First-principles data

1. pair of neutral Rb and Bi atoms in vacuum, lowest-energy state found, zero impact parameter, as a function of c.m. collision energy: scalar-relativistic PBE0 (remark: not checked against measurements; lacks spin-orbit coupling, which matters here) distance of closest approach (at 1 eV) 2.520 Å, distance of closest approach (at 3 eV) 2.264 Å, distance of closest approach (at 10 eV) 1.916 Å, distance of closest approach (at 30 eV) 1.605 Å, distance of closest approach (at 100 eV) 1.270 Å
2. pair of neutral Ag and Hg atoms in vacuum, lowest-energy state found, zero impact parameter, as a function of c.m. collision energy: scalar-relativistic Hartree-Fock (remark: not checked against measurements) distance of closest approach (at 1000 eV) 0.755 Å, distance of closest approach (at 3000 eV) 0.555 Å
3. pair of neutral O and Tl atoms in vacuum, lowest-energy state found, zero impact parameter, as a function of c.m. collision energy: scalar-relativistic PBE0 (remark: not checked against measurements) distance of closest approach (at 1000 eV) 0.502 Å, distance of closest approach (at 3000 eV) 0.3383 Å
4. pair of neutral Mn and Ag atoms in vacuum, lowest-energy state found, zero impact parameter, as a function of c.m. collision energy: scalar-relativistic MP2 (remark: not checked against measurements) distance of closest approach (at 1000 eV) 0.604 Å, distance of closest approach (at 3000 eV) 0.4258 Å
5. pair of neutral P and Ba atoms in vacuum, lowest-energy state found, zero impact parameter, as a function of c.m. collision energy: scalar-relativistic CCSD(T) (remark: not checked against measurements; less sure, as one determinant describes the pair poorly) distance of closest approach (at 10 eV) 1.697 Å
6. pair of neutral V and La atoms in vacuum, lowest-energy state found, zero impact parameter, as a function of c.m. collision energy: scalar-relativistic r2SCAN (remark: not checked against measurements; r2SCAN's free V atom has a configuration that isn't the lowest in CCSD(T); r2SCAN's free La atom has a configuration that isn't the lowest in CCSD(T)) distance of closest approach (at 1 eV) 1.780 Å, distance of closest approach (at 3 eV) 1.699 Å, distance of closest approach (at 10 eV) 1.545 Å, distance of closest approach (at 30 eV) 1.347 Å, distance of closest approach (at 100 eV) 1.087 Å
7. pair of neutral H and F atoms in vacuum, lowest-energy state found, zero impact parameter, as a function of c.m. collision energy: scalar-relativistic ωB97M-V (remark: not checked against measurements) distance of closest approach (at 1000 eV) 0.0823 Å
8. an isolated pair of neutral Mg and Br atoms, lowest electronic state found, head-on collision, by centre-of-mass energy: scalar-relativistic PBE0 (remark: not checked against measurements; the basis may hold a barely bound electron too tightly) distance of closest approach (at 300 eV) 0.697 Å
9. pair of neutral Y and Cs atoms in vacuum, lowest-energy state found, zero impact parameter, as a function of c.m. collision energy: scalar-relativistic Hartree-Fock (remark: not checked against measurements) distance of closest approach (at 1000 eV) 0.710 Å, distance of closest approach (at 3000 eV) 0.503 Å
10. pair of neutral Si and Cu atoms in vacuum, lowest-energy state found, zero impact parameter, as a function of c.m. collision energy: scalar-relativistic MP2 (remark: not checked against measurements) distance of closest approach (at 1000 eV) 0.4616 Å, distance of closest approach (at 3000 eV) 0.3078 Å
11. pair of neutral Ti and As atoms in vacuum, lowest-energy state found, zero impact parameter, as a function of c.m. collision energy: scalar-relativistic MP2 (remark: not checked against measurements; less sure, as one determinant describes the pair poorly) distance of closest approach (at 1 eV) 1.818 Å, distance of closest approach (at 3 eV) 1.711 Å, distance of closest approach (at 10 eV) 1.513 Å, distance of closest approach (at 30 eV) 1.283 Å
12. pair of neutral O and Ba atoms in vacuum, lowest-energy state found, zero impact parameter, as a function of c.m. collision energy: scalar-relativistic MP2 (remark: not checked against measurements) distance of closest approach (at 1 eV) 1.438 Å, distance of closest approach (at 3 eV) 1.394 Å, distance of closest approach (at 10 eV) 1.288 Å, distance of closest approach (at 30 eV) 1.135 Å, distance of closest approach (at 100 eV) 0.926 Å, distance of closest approach (at 300 eV) 0.704 Å
13. pair of neutral Be and Fe atoms in vacuum, lowest-energy state found, zero impact parameter, as a function of c.m. collision energy: scalar-relativistic MP2 (remark: not checked against measurements; less sure, as one determinant describes the pair poorly) distance of closest approach (at 3 eV) 1.338 Å
14. pair of neutral N and Mg atoms in vacuum, lowest-energy state found, zero impact parameter, as a function of c.m. collision energy: scalar-relativistic Hartree-Fock (remark: not checked against measurements) distance of closest approach (at 1000 eV) 0.289 Å, distance of closest approach (at 3000 eV) 0.1603 Å
15. pair of neutral Co and Ru atoms in vacuum, lowest-energy state found, zero impact parameter, as a function of c.m. collision energy: scalar-relativistic CCSD(T) (remark: not checked against measurements) distance of closest approach (at 30 eV) 1.232 Å, distance of closest approach (at 1000 eV) 0.601 Å, distance of closest approach (at 3000 eV) 0.4253 Å
16. pair of neutral Cr and Os atoms in vacuum, lowest-energy state found, zero impact parameter, as a function of c.m. collision energy: scalar-relativistic ωB97M-V (remark: not checked against measurements) distance of closest approach (at 300 eV) 0.844 Å, distance of closest approach (at 1000 eV) 0.637 Å, distance of closest approach (at 3000 eV) 0.4587 Å
17. pair of neutral Li and C atoms in vacuum, lowest-energy state found, zero impact parameter, as a function of c.m. collision energy: scalar-relativistic ωB97M-V (remark: not checked against measurements) distance of closest approach (at 1000 eV) 0.1349 Å, distance of closest approach (at 3000 eV) 0.0615 Å
18. an isolated pair of neutral Sc and Zn atoms, lowest electronic state found, head-on collision, by centre-of-mass energy: scalar-relativistic ωB97M-V (remark: not checked against measurements) distance of closest approach (at 1000 eV) 0.519 Å, distance of closest approach (at 3000 eV) 0.3537 Å
19. an isolated pair of neutral Cl and Tl atoms, lowest electronic state found, head-on collision, by centre-of-mass energy: scalar-relativistic MP2 (remark: not checked against measurements) distance of closest approach (at 300 eV) 0.858 Å, distance of closest approach (at 1000 eV) 0.620 Å
20. pair of neutral Cl and Br atoms in vacuum, lowest-energy state found, zero impact parameter, as a function of c.m. collision energy: scalar-relativistic PBE0 (remark: not checked against measurements) distance of closest approach (at 1000 eV) 0.526 Å, distance of closest approach (at 3000 eV) 0.3502 Å
21. pair of neutral Ni and Ga atoms in vacuum, lowest-energy state found, zero impact parameter, as a function of c.m. collision energy: scalar-relativistic Hartree-Fock (remark: not checked against measurements) distance of closest approach (at 3000 eV) 0.3862 Å
22. pair of neutral C and Mg atoms in vacuum, lowest-energy state found, zero impact parameter, as a function of c.m. collision energy: scalar-relativistic LDA (remark: not checked against measurements) distance of closest approach (at 1000 eV) 0.2697 Å, distance of closest approach (at 3000 eV) 0.1468 Å
23. pair of neutral Li and K atoms in vacuum, lowest-energy state found, zero impact parameter, as a function of c.m. collision energy: scalar-relativistic ωB97M-V (remark: not checked against measurements) distance of closest approach (at 1000 eV) 0.2437 Å, distance of closest approach (at 3000 eV) 0.1283 Å
24. an isolated pair of neutral Mn atoms, lowest electronic state found, head-on collision, by centre-of-mass energy: scalar-relativistic LDA (remark: not checked against measurements) distance of closest approach (at 1000 eV) 0.509 Å, distance of closest approach (at 3000 eV) 0.3495 Å
25. pair of neutral Ru and Cs atoms in vacuum, lowest-energy state found, zero impact parameter, as a function of c.m. collision energy: scalar-relativistic Hartree-Fock (remark: not checked against measurements) distance of closest approach (at 3 eV) 2.235 Å, distance of closest approach (at 10 eV) 1.821 Å, distance of closest approach (at 30 eV) 1.537 Å, distance of closest approach (at 100 eV) 1.245 Å, distance of closest approach (at 300 eV) 0.987 Å, distance of closest approach (at 1000 eV) 0.721 Å
26. an isolated pair of neutral H and O atoms, lowest electronic state found, head-on collision, by centre-of-mass energy: scalar-relativistic PBE0 (remark: not checked against measurements) distance of closest approach (at 1000 eV) 0.0765 Å
27. pair of neutral Ne and Hg atoms in vacuum, lowest-energy state found, zero impact parameter, as a function of c.m. collision energy: scalar-relativistic LDA (remark: not checked against measurements) distance of closest approach (at 1 eV) 2.105 Å, distance of closest approach (at 3 eV) 1.836 Å, distance of closest approach (at 10 eV) 1.540 Å, distance of closest approach (at 30 eV) 1.280 Å, distance of closest approach (at 100 eV) 0.999 Å, distance of closest approach (at 300 eV) 0.757 Å
28. pair of neutral Te and Xe atoms in vacuum, lowest-energy state found, zero impact parameter, as a function of c.m. collision energy: scalar-relativistic PBE0 (remark: not checked against measurements) distance of closest approach (at 1 eV) 2.584 Å, distance of closest approach (at 3 eV) 2.257 Å, distance of closest approach (at 10 eV) 1.951 Å, distance of closest approach (at 30 eV) 1.658 Å, distance of closest approach (at 100 eV) 1.318 Å, distance of closest approach (at 300 eV) 1.026 Å
29. an isolated pair of neutral Br and Ba atoms, lowest electronic state found, head-on collision, by centre-of-mass energy: scalar-relativistic Hartree-Fock (remark: not checked against measurements) distance of closest approach (at 1000 eV) 0.693 Å, distance of closest approach (at 3000 eV) 0.4861 Å
30. an isolated pair of neutral F and Al atoms, lowest electronic state found, head-on collision, by centre-of-mass energy: scalar-relativistic MP2 (remark: not checked against measurements) distance of closest approach (at 1000 eV) 0.3227 Å, distance of closest approach (at 3000 eV) 0.1918 Å
31. pair of neutral K and Ca atoms in vacuum, lowest-energy state found, zero impact parameter, as a function of c.m. collision energy: scalar-relativistic r2SCAN (remark: not checked against measurements) distance of closest approach (at 1 eV) 2.670 Å, distance of closest approach (at 3 eV) 2.149 Å, distance of closest approach (at 10 eV) 1.699 Å, distance of closest approach (at 30 eV) 1.346 Å, distance of closest approach (at 100 eV) 0.981 Å, distance of closest approach (at 300 eV) 0.726 Å
32. an isolated pair of neutral As and Rh atoms, lowest electronic state found, head-on collision, by centre-of-mass energy: scalar-relativistic PBE0 (remark: not checked against measurements) distance of closest approach (at 1 eV) 1.731 Å, distance of closest approach (at 3 eV) 1.664 Å, distance of closest approach (at 10 eV) 1.525 Å, distance of closest approach (at 30 eV) 1.341 Å, distance of closest approach (at 100 eV) 1.105 Å, distance of closest approach (at 300 eV) 0.872 Å